We ran DFT (PBE) on AlB₄P₅ (#160) and found that its electronic density of states near the Fermi level (within about 0.2 eV) is 0.111 states/eV per atom.

We ran DFT (PBE) on CdNiSe₂ (#160) ((0001)-plane biaxial strain: +0.8%) and found that its electronic density of states near the Fermi level (within about 0.2 eV) is 0.749 states/eV per atom, its mean magnitude of the group velocity on the Fermi surface is 3.159 10⁵ m/s, its spin polarisation in the vicinity of the Fermi level is -26.21 %, its largest atomic spin magnetic moment is 0.728 Bohr magnetons, its strain energy per atom is 0.451 meV atom⁻¹ and its direction-averaged in-plane stress σip (positive for tension) is 0.626 GPa.

We ran DFT (PBEsol) on ZrPt₂NiSi₄ (#6) (uniaxial strain ∥ [001]: -2.4%) and found that its electronic density of states near the Fermi level (within about 0.2 eV) is 0.530 states/eV per atom, its strain energy per atom is 2.490 meV atom⁻¹ and its applied uniaxial stress (σ > 0 for tension) is -2.138 GPa.

When SnSb (#123) is calculated with RPBE, the electronic density of states near the Fermi level (within about 0.2 eV) is 0.577 states/eV per atom.

When HfTiIr₂Si₄ (#6) is calculated with rev-vdW-DF2, the electronic density of states near the Fermi level (within about 0.2 eV) is 0.539 states/eV per atom.

When NiSb (#194) (at the lattice parameters of PdSb) is calculated with PW91, the electronic density of states near the Fermi level (within about 0.2 eV) is 0.645 states/eV per atom, the mean magnitude of the group velocity on the Fermi surface is 5.534 10⁵ m/s and the largest atomic spin magnetic moment is 0.000 Bohr magnetons.

We ran rVV10 on MnNBr (P-6m2) (on the lattice of ReNBr) and found that its electronic density of states near the Fermi level (within about 0.2 eV) is 0.793 states/eV per atom, its spin polarisation in the vicinity of the Fermi level is 24.66 % and its largest atomic spin magnetic moment is 3.017 Bohr magnetons.

When GaAlNAs (#156) ((0001)-plane biaxial strain: -1.6%) is calculated with DFT (PBE), the electronic density of states near the Fermi level (within about 0.2 eV) is 0.140 states/eV per atom.

When Li2Cd2NAs (R3m) (at 10 GPa) is calculated with DFT (PBE), the electronic density of states near the Fermi level (within about 0.2 eV) is 0.091 states/eV per atom.

We ran optB88-vdW on VMoC (P3m1) (-1% biaxial strain in the (11-20) plane) and found that its electronic density of states near the Fermi level (within about 0.2 eV) is 0.489 states/eV per atom and its mean magnitude of the group velocity on the Fermi surface is 4.549 10⁵ m/s.

When ErZnPb (#216) (ε_biax = +3% in the (001) plane, all other strains zero) is calculated with DFT-LDA (remark: not the ground state), the electronic density of states near the Fermi level (within about 0.2 eV) is 5.512 states/eV per atom, the mean magnitude of the group velocity on the Fermi surface is 0.372 10⁵ m/s, the spin polarisation in the vicinity of the Fermi level is -95.21 % and the largest atomic spin magnetic moment is 2.289 Bohr magnetons.

When ZrTiSi₂ (#11) ((100)-plane biaxial strain: +3%) is calculated with DFT (PBE), the electronic density of states near the Fermi level (within about 0.2 eV) is 0.313 states/eV per atom, the strain energy per atom is 25.76 meV atom⁻¹ and the direction-averaged in-plane stress σip (positive for tension) is 7.800 GPa.

When CuBiSe₂ (#160) is calculated with rSCAN, the electronic density of states near the Fermi level (within about 0.2 eV) is 0.401 states/eV per atom and the mean magnitude of the group velocity on the Fermi surface is 4.155 10⁵ m/s.

We ran r2SCAN meta-GGA on cubic antiperovskite Fe₃ZnC ((001)-plane biaxial strain: +0.8%) and found that its electronic density of states near the Fermi level (within about 0.2 eV) is 0.779 states/eV per atom, its spin polarisation in the vicinity of the Fermi level is -61.69 % and its largest atomic spin magnetic moment is 2.462 Bohr magnetons.

When Cu₃Sn (#59) ((001)-plane biaxial strain: -1.6%) is calculated with DFT (PBE), the electronic density of states near the Fermi level (within about 0.2 eV) is 0.276 states/eV per atom, the strain energy per atom is 3.162 meV atom⁻¹ and the direction-averaged in-plane stress σip (positive for tension) is -2.271 GPa.

We ran AM05 on AgAuCuBi (#156) (at the lattice parameters of AgAuCuSn) and found that its electronic density of states near the Fermi level (within about 0.2 eV) is 0.316 states/eV per atom.

When TaNb₄N₅ (#187) ((11-20)-plane biaxial strain: +2.4%) is calculated with DFT (PBEsol), the electronic density of states near the Fermi level (within about 0.2 eV) is 0.084 states/eV per atom, the strain energy per atom is 27.71 meV atom⁻¹ and the direction-averaged in-plane stress σip (positive for tension) is 17.18 GPa.

When TaW₂Mo (#47) is calculated with DFT (PBE), the electronic density of states near the Fermi level (within about 0.2 eV) is 0.407 states/eV per atom and the mean magnitude of the group velocity on the Fermi surface is 7.624 10⁵ m/s.

We ran DFT (PBEsol) on PbSi₅ (#156) and found that its electronic density of states near the Fermi level (within about 0.2 eV) is 0.160 states/eV per atom.

We ran DFT (PBEsol) on Nb₃Mo₃Al₂ (#25) and found that its electronic density of states near the Fermi level (within about 0.2 eV) is 0.907 states/eV per atom.

We ran r2SCAN meta-GGA on Au₂Cu₂In₃Sn (#25) (ε_biax = +2% in the (010) plane, all other strains zero) (remark: doubtful) and found that its electronic density of states near the Fermi level (within about 0.2 eV) is 0.310 states/eV per atom and its strain energy per atom is 7.382 meV atom⁻¹.

When layered perovskite Sr₂MoO₄ ((001)-plane biaxial strain: +3%) is calculated with rSCAN, the electronic density of states near the Fermi level (within about 0.2 eV) is 0.513 states/eV per atom.

We ran DFT (PBE) on TaW₃CN₃ (#8) and found that its electronic density of states near the Fermi level (within about 0.2 eV) is 0.520 states/eV per atom.

We ran r2SCAN meta-GGA on Pd₂AuNiGe₂ (#187) and found that its electronic density of states near the Fermi level (within about 0.2 eV) is 0.464 states/eV per atom.

We ran WC on LaNiSi (I41md) (-4.5% biaxial strain in the (001) plane, other dimensions held) and found that its electronic density of states near the Fermi level (within about 0.2 eV) is 0.753 states/eV per atom, its strain energy per atom is 64.52 meV atom⁻¹ and its direction-averaged in-plane stress σip (positive for tension) is -12.82 GPa.

When AgGaSeTe (#160) is calculated with rev-vdW-DF2, the electronic density of states near the Fermi level (within about 0.2 eV) is 0.680 states/eV per atom and the mean magnitude of the group velocity on the Fermi surface is 4.646 10⁵ m/s.

We ran PBEsol+U on MgYGa (#189) (remark: doubtful) and found that its electronic density of states near the Fermi level (within about 0.2 eV) is 0.203 states/eV per atom.

When Ti4MoN5 (C2/m) (-2% biaxial strain in the (001) plane) is calculated with DFT-LDA, the electronic density of states near the Fermi level (within about 0.2 eV) is 0.363 states/eV per atom.

We ran revPBE on Mn₂PtNi₅ (#47) and found that its electronic density of states near the Fermi level (within about 0.2 eV) is 0.992 states/eV per atom, its spin polarisation in the vicinity of the Fermi level is 10.68 % and its largest atomic spin magnetic moment is 3.150 Bohr magnetons.

When purple plague (AuAl₂) (at the lattice parameters of AuGa₂) is calculated with DFT-LDA, the electronic density of states near the Fermi level (within about 0.2 eV) is 0.303 states/eV per atom and the mean magnitude of the group velocity on the Fermi surface is 11.00 10⁵ m/s.

When RhSn (P213) (+0.5% uniaxial strain along [110]) is calculated with DFT (PBEsol) (remark: doubtful), the electronic density of states near the Fermi level (within about 0.2 eV) is 0.248 states/eV per atom.

When GaB₂PAs₂ (#156) is calculated with DFT (PBEsol), the electronic density of states near the Fermi level (within about 0.2 eV) is 0.143 states/eV per atom, the Voigt–Reuss–Hill shear modulus is 64.52 GPa, the Young's modulus (Voigt–Reuss–Hill average) is 161.5 GPa, the C11 is 183.5 GPa, the C12 is 52.20 GPa and the C13 is 64.51 GPa.